Simulation summary

compound; theory; remark; result
melt-quenched amorphous (TiO2)0.91(GeO2)0.09; r²SCAN+rVV10; a learned potential made the glass; "density 3.973 g/cm³; Young's modulus 119.069 GPa; mean coordination of the cations 5.551; mean bond length 1.926 Å; formation energy -3.141 eV/atom"
melt-quenched amorphous (ZrO2)0.438(HfO2)0.26(TiO2)0.26(Ta2O5)0.042; r²SCAN+rVV10; a learned potential made the glass; density 6.25 g/cm³
a-Co62Zr16B22 (at.%); r²SCAN; a learned potential made the glass; density 7.83 g/cm³
melt-quenched amorphous (BaO)0.433(HfO2)0.398(Ta2O5)0.17; r²SCAN+rVV10; a learned potential made the glass; "density 7.185 g/cm³; Young's modulus 71.059 GPa; mean coordination of the cations 6.438; mean bond length 2.361 Å; formation energy -3.413 eV/atom"
amorphous Ga17Te50S33; r²SCAN+rVV10; a learned potential made the glass; "density 4.757 g/cm³; Young's modulus 24.493 GPa; mean coordination 2.577; mean bond length 2.515 Å; formation energy -0.224 eV/atom"
amorphous Hf42Al22La19Zr17 oxide; r²SCAN+rVV10; a learned potential made the glass; density 7.07 g/cm³
melt-quenched amorphous (Al2O3)0.389(CaO)0.347(GeO2)0.264; r²SCAN+rVV10; a learned potential made the glass; "density 3.319 g/cm³; Young's modulus 97.223 GPa; mean coordination of the cations 4.838; mean bond length 1.997 Å; formation energy -2.943 eV/atom"
a-W48Zr38Al14 (at.%); r²SCAN; a learned potential made the glass; density 11.2 g/cm³